ωB97X-D3(BJ) run on intermediate of the gas-phase oxidative addition Rh(MeCp) + SiHCl3 → RhH(SiCl3)(MeCp), 2S + 1 = 3, old and new bonds coexisting finished: length of the Si–H bond that is cleaved in the reaction = 1.87 Å, MBO(Si–H) for the bond broken during the reaction = 0.34, rhodium–silicon distance for the bond that the reaction forms = 2.28 Å, Mayer bond index of the Rh-Si bond that the reaction creates = 0.88, rhodium–hydrogen distance for the bond that the reaction forms = 1.61 Å, Mayer bond index of the Rh-H bond that the reaction creates = 0.64
r²SCAN+rVV10 run on surface of amorphous Al2O3, initially clean, on which O atoms at an areal density of 0.9 nm⁻² have each been replaced with 2 Br, reaction O(surface) + 2 HBr(g) → 2 Br(surface) + H2O(g), 1.11 nm² supercell (remark: not checked against measurements; a rebuilt layer, which a real surface needn't reach; one patch of a glass that a learned potential made) finished: mean energy of reaction for building up this coverage from zero = -2.15 eV
PBEsol run on bare hexagonal La2O3(0001), band of the antisymmetric La-O stretch of O bonded to three La and Si (2 modes per cell) at the reacting site after the step SiMe3(NMe2) → SiMe3* + NMe2*, 1.2 nm² cell (remark: the product may have lower forms) finished: ⟨d⟩ of the stretching bonds = 2.633 Å
r²SCAN+rVV10 run on amorphous GeSe network, reaction Ge-Ge + HF → Ge-F + H-Ge of one molecule with one Ge-Ge bond, reaction at the bond whose TS lies lowest of those examined (remark: barely checked against measurements; a learned potential made the glass; probably about 0.2 eV too low, to judge by coupled cluster on molecules) finished: barrier to reaction from the molecule's energetically most favourable state beside the bond = 0.69 eV
rev-vdW-DF2 run on Pd in place of one Ti atom 0.2 Å below the TiN(100) surface finished: height of the palladium atom over the uppermost atoms of the pristine surface = 0.42 Å, off-center displacement of Pd = 0.59 Å, nearest-neighbor Pd–N distance = 2.24 Å, Bader charge on Pd = 0.38 e, largest host-lattice atomic displacement u_max = 0.12 Å
PBEsol on r²SCAN geometries run on Mo3Si (Pm-3n), Mn migration by the interstitial mechanism (remark: not checked against measurements) finished: migration barrier in all three dimensions = 0.95 eV, highest saddle-point energy along the Mn diffusion path relative to bulk Mn = 5.96 eV
PBEsol on HSE06 geometries run on monoclinic ZrO2 (P21/c), Si on Zr's site next to Sr on Zr's site, charge -1, spin 1/2, about C1 symmetry, nucleus: Zr with 7 O at 2.03 to 2.24 Å, 2.21 Å from the atom with the most spin (remark: this charge is never the stable one; the isotropic part lacks core polarization) finished: ⁹¹Zr dipolar hyperfine term T (A∥ = a_iso + 2T) = 0.35 MHz
r²SCAN run on tetragonal Al3Ti (I4/mmm), suspended 1.33 nm diameter [110]-oriented nanowire, tI8 D0₂₂ lattice, 48 atoms per period, as Al36Ti12, at 300 K, current parallel to the wire (remark: not checked against measurements; magnetic here, unlike the bulk, perhaps spuriously) finished: ballistic quantum conductance at ΔE_F = -0.2 eV = 5.44 G₀, ballistic quantum conductance at ΔE_F = -0.1 eV = 5.03 G₀, ballistic quantum conductance at ΔE_F = +0.1 eV = 4.43 G₀, ballistic quantum conductance at ΔE_F = +0.2 eV = 3.88 G₀
optB88-vdW//rev-vdW-DF2 run on atomic H adsorbed on Si-terminated tetragonal WSi2(112) precovered with 12.1 Si per nm², 1.24 nm² cell (remark: the same calculation in rev-vdW-DF2 missed its lab check on clean surfaces; the surface itself rearranges) finished: formation energy w.r.t. H2 gas = -0.28 eV, ΔE_ads relative to the clean surface (positive = weaker adsorption) = 0.30 eV
r²SCAN run on periclase (MgO), (Li_Mg–Ti_Mg) defect complex, net charge +1 e (remark: such values missed their lab check) finished: initial-state O 1s BE shift vs. pristine bulk (one atom, 1.4 Å from defect center) = 1.38 eV, initial-state O 1s BE shift vs. pristine bulk (one atom, 1.5 Å from defect center) = 1.38 eV, mean initial-state O 1s binding energy shift of 2 atoms at 2.5 Å from the defect centre, relative to the pristine crystal = 1.44 eV, mean initial-state O 1s binding energy shift of 2 atoms at 2.6 Å from the defect centre, relative to the pristine crystal = -0.03 eV, initial-state ΔE_B(O 1s) w.r.t. perfect crystal (avg. of 2 atoms at r = 3.3 Å from defect center, lower-valued of 2 site types at this r) = -0.07 eV, O 1s BE(defective) − BE(pristine), initial state only, 2-atom mean for the higher-valued of 2 kinds of site at 3.3 Å from the defect centre = 1.21 eV
ωB97M-V//r²SCAN+rVV10 run on bulk crystalline CuI (F-43m), etch reaction CuI(s) + CH4(g) → Cu(CH3)(g) + HI(g) (remark: only r2SCAN+rVV10 has a lab check's verdict) finished: net reaction energy per atom removed = 4.46 eV
r²SCAN run on amorphous form of In2O3, O atom (neighbours In at 2.08 Å (which has 5 O), In at 2.16 Å (5 O), In at 2.23 Å (5 O), In at 2.24 Å (4 O); 2.61 Å from the defect) at an O vacancy (charge 0; the missing O was bonded to 4 In; nearest metals In at 1.7 Å, In at 2.0 Å, In at 2.3 Å, In at 2.7 Å and In at 3.4 Å) (remark: such values missed their lab check; a learned potential made the glass) finished: oxygen-17 quadrupolar coupling C_Q = -1.73 MHz, asymmetry parameter η of the electric field gradient tensor = 0.46
PBEsol ΔSCF on r²SCAN+rVV10 geometries run on clean Ir(111), F atom (in F5W; bonded to W; F-W 1.83 Å; one of 2 alike) of the adsorbed product of the step WF6 → WF5* + F*, surface coverage 0.98 nm⁻² (remark: its lab check passed, but had no case like this; the product may have lower forms) finished: F 1s core-level binding energy (CLBE, Fermi-level reference, aligned to one measured peak) = 684.48 eV
r²SCAN on HSE06 geometries run on cubic GaAs, Au_Ga, charge 0, spin 1, about C3v symmetry, nucleus: Ga with 4 As at 2.43 to 2.46 Å, 3.97 Å from the atom with the most spin, mean of 3 alike (remark: the ground state is unsure; sensitive to the k-mesh) finished: net unpaired spin inside the atomic Voronoi polyhedron = 0.013 electrons
RPBE run on interstitial C at the coincidence interface of Si-terminated CoSi2(111) with Si-terminated 3C-SiC(111), one solute atom per 1.10 nm², matched at 9:13 surface cells, rotated by 13.9°, SiC strained by 1.5% and 1.5% (remark: the same calculation in r2SCAN missed its lab check; an idealized interface, with no sites tried inside the SiC; it's nearly two separate defects in one place; on the faces it's nearly two separate defects) finished: change in ideal work of separation per segregant atom, Rice-Wang thermodynamic model, segregant on the CoSi2 fracture surface (negative if embrittling) = 0.77 eV
LAK on r²SCAN geometries run on a-InGaZnO4 obtained at a quenching rate of 3 K ps⁻¹, Zn atom (bonded to 4 O at 1.94 to 2.09 Å), defect-free, melt-quenched sample 6 (remark: such values missed their lab check; a learned potential made the glass; the sign means little, as η is near 1) finished: ⁶⁷Zn C_Q = -12.3 MHz
r²SCAN with half a core hole run on amorphous Ga-Zn oxide (Ga:Zn = 5:1), O atom (neighbours Ga at 1.86 Å (which has 5 O), Ga at 1.87 Å (5 O), Ga at 2.06 Å (5 O), Zn at 2.43 Å (5 O)), defect-free, quenched sample 5, 1 eV broadening, energy scale calibrated to ZnO's measured peak (remark: such values missed their lab check; a learned potential made the glass) finished: O K-edge XANES onset energy at σ = 0.25 Mb = 532.48 eV, center of mass of the O K-edge XAS spectrum between 528 and 548 eV = 539.36 eV, E_peak (O K-edge XAS, peak 1 of 3) = 534.1 eV, absorption peak position E_peak at the O K edge (peak 2 of 3) = 536.7 eV, photon energy at the 3rd of 3 O K-edge absorption maxima = 541.5 eV
RPBE//rev-vdW-DF2 run on SiH3N(CH3)2* → SiH2N(CH3)2* + H* on Ni/Si-terminated NiSi(111) with 1.9 Cp/nm² preadsorbed, supercell area of 1.54 nm² (remark: the saddle has no imaginary mode on a rigid slab; the saddle is mainly another motion than the bond's breaking; the clean surface's cell may differ in width; the clean surface's value is doubtful) finished: transition-state energy relative to that on the clean surface, both referenced to the gas phase = 0.61 eV
HSE06 run on monoclinic HfO2 (P2_1/c), (v_Hf–H_i) defect complex, total spin moment of 0 μB in the -1 charge state and 1 μB in the -2 charge state, with a metastable structure in the -2 charge state (remark: one charge is never the lowest (negative U); one vibration describes it poorly; from an extrapolated curve; such values missed their lab check) finished: Huang–Rhys factor S for relaxation in charge state -1 from the geometry of charge state -2 = 34
r²SCAN+rVV10 run on tetragonal P4mm KNbO3(001) ferroelectric capacitor with Rh(001) electrodes under short-circuit boundary conditions, 16 cation planes thick, ending in NbO2 below and KO above, fcc Rh strained to fit the film, abrupt single-domain model, polarized toward the top interface, reached by spontaneous reversal from the opposite polarity, at the interface that the polarization points toward (remark: not checked against measurements) finished: areal density of O(film)–Rh(electrode) contacts = 6.3 per nm², length of the shortest contact between oxygen in the film and rhodium in the electrode = 2.22 Å, ⟨d⟩ of O(film)–Rh(electrode) contacts = 2.22 Å, areal density of K(film)–Rh(electrode) contacts = 31.7 per nm², length of the shortest contact between potassium in the film and rhodium in the electrode = 2.71 Å, ⟨d⟩ of K(film)–Rh(electrode) contacts = 3.50 Å
HSE06-D3(BJ)//r²SCAN+rVV10 run on clean InN (10-10) facet, reaction GaH(g) → GaH* (adsorption of a growth species), 1.61 nm² supercell (remark: not checked against measurements) finished: adsorption energy E(surface + adsorbate) − E(surface) − E(free adsorbate) = -3.00 eV
HSE06 run on hafnon (HfSiO4), Cu_Hf, charge +1, spin 2, about C1 symmetry, nucleus: O with 1 Si at 1.64 Å, 1 Cu at 1.93 Å and 1 Hf at 2.16 Å, 1.93 Å from the atom with the most spin (remark: a lower, rearranged state exists) finished: a_iso(¹⁷O) = -14.1 MHz, ¹⁷O anisotropic HFCC A_aniso (A∥ = A_iso + 2A_aniso) = -13.9 MHz, ¹⁷O nuclear quadrupole coupling e²Qq/h = 6.69 MHz, η_Q = 0.82, net unpaired spin inside the atomic Voronoi polyhedron = 0.315 electrons, s-orbital spin population in the atom's PAW sphere = 0.009 electrons
r²SCAN run on cubic Y2O3 (Ia-3), Al on Y's site next to F on O's site, in its lowest form at each charge (remark: not checked against measurements) finished: trace of the relaxation volume tensor for q = -1, E_F at the VBM = 1.7 Å³, relaxation volume ΔV_rel of the -1 charge state, Fermi energy at the conduction band edge = -2.7 Å³, lower bound over defect orientations of the formation energy change per unit tensile biaxial strain in the (001) plane, charge -1, Fermi level at VBM = -33 meV/%, maximum dE_f/dε over defect orientations for biaxial tensile strain in the (001) plane, q = -1, E_F at the VBM = 5 meV/%, lowest slope of formation energy vs. tensile strain among defect orientations, uniaxial stress along [110], charge -1, Fermi level at the valence band maximum = -69 meV/%, formation energy change per unit tensile strain under [110] uniaxial stress, highest value over orientations, q = -1, E_F at the valence band maximum = 63 meV/%
ωB97M-V/SMD//B3LYP-D4 run on cleavage of the Ge–O bond of the germanium silicate cluster model GeF3-OSi(OH)3 by HF2⁻ in water, 3 additional explicit water molecules, 1 M etchant, associative mechanism (remark: this method missed its lab check) finished: ΔG(separated reactants → product complex) at 25 °C = -100.3 kJ mol⁻¹
PBE0-D3(BJ)/SMD//B3LYP-D4 run on the aqueous cleavage of the Ge-O bond of Ge(OH)3-OGe(OH)3 (a cluster model of GeO2) by water, 6 further explicit waters, in pure water, associative path (remark: this method missed its lab check) finished: Gibbs free energy barrier at 25 °C (largest rise from the reactants or any preceding minimum) = 39.8 kJ mol⁻¹, log10 of the per-bond transition state theory rate in s⁻¹ at 25 °C in pure H2O = 5.8
r²SCAN run on amorphous Ga-Zn oxide (Ga:Zn = 2:1), O atom (bonded to 1 Ga and 2 Zn; 3.33 Å from the defect) at interstitial H (charge +1; as a hydroxyl; nearest metals Ga at 2.3 Å, Ga at 2.5 Å, Ga at 2.5 Å, Ga at 2.7 Å and Zn at 2.8 Å) (remark: such values missed their lab check; a learned potential made the glass; includes a lasting rearrangement of the glass) finished: oxygen-17 quadrupolar coupling C_Q = 5.48 MHz, asymmetry parameter η of the electric field gradient tensor = 0.57
rev-vdW-DF2 run on α-cristobalite SiO2(101) with 4.9 single silanols per nm², band of the torsion of OH bonded to Si (one mode per cell) at the reacting site after the step O-H* + SiPh(OMe)3 → O-SiPh(OMe)2* + MeOH, 1.6 nm² cell (remark: not checked against measurements; the product may have lower forms) finished: integrated IR absorption intensity per cell, polarised along the surface normal = 0.2 km/mol
RPBE//rev-vdW-DF2 run on splitting of CHCHC* into CHC* and CH* on the Mo5Si3(110) surface with silicon as the outermost layer (remark: not checked against measurements) finished: reaction energy with each species adsorbed separately = 0.13 eV
harmonic transition-state theory on RPBE//rev-vdW-DF2 run on reaction Co(iPr-amd)2* → Co(CH3CH(CH3)NC(CH2)NCH(CH3)CH3)(iPr-amd)* + H* on Si-terminated CoSi2(111) precovered with 6.1 H per nm², 1.49 nm² cell, iPr-amd: N,N'-diisopropylacetamidinate (remark: may be too fast, as any rise to the separated fragments isn't counted; may be bound too weakly, as this method favours another spin; the reactant is unbound in this method, so this means little) finished: base-10 logarithm of the forward reaction rate constant in s⁻¹ at 200 °C = 3.9, base-10 logarithm of the forward reaction rate constant in s⁻¹ at 300 °C = 5.4, base-10 logarithm of the forward reaction rate constant in s⁻¹ at 400 °C = 6.5
r²SCAN+rVV10 run on Mo/o-Hf0.5Zr0.5O2/Mo stack in short circuit ((001)-oriented Pca2_1 film, (110)-oriented metal), N = 8 cation planes, ordered alloy, bcc Mo electrodes strained to the film, abrupt, single domain, P zero in cubic fluorite, top interface with a complete V outermost cation layer and 1/2 added O per outermost cation, P pointing toward the bottom interface (remark: the same calculation in HSE06 missed its lab check; sensitive to spin) finished: electron Schottky barrier height with polarization pointing away from the interface = 2.19 eV, electron injection barrier at the electrode to which the polarization points = 1.46 eV, hole injection barrier at the electrode from which the polarization points away = 2.43 eV, φ_Bp at the interface where P points from the film into the electrode = 3.16 eV
LAK on r²SCAN geometries run on amorphous In-Ga-Zn oxide (In:Ga:Zn = 5:1:6), O atom (bonded to 1 In, 1 Ga and 2 Zn; 3.16 Å from the defect) at an O vacancy holding one H (charge -1; as H on metal; the missing O was bonded to 1 In, 1 Ga and 2 Zn; nearest metals Ga at 1.5 Å, Zn at 1.9 Å, In at 2.0 Å, Zn at 2.7 Å and Zn at 2.8 Å) (remark: such values missed their lab check; a learned potential made the glass; it may ionize in a larger cell; metals trap two of the electrons, and in HSE06 such forms are almost never as stable as charge +1) finished: oxygen-17 quadrupolar coupling C_Q = -2.98 MHz
CCSD(T)//ωB97X-D3(BJ) run on gas-phase dissociative electron attachment e⁻ + SnEtCl3 → SnCl3⁻ + C2H5 (remark: not checked against measurements) finished: thermodynamic threshold (T = 0 K) = -1.27 eV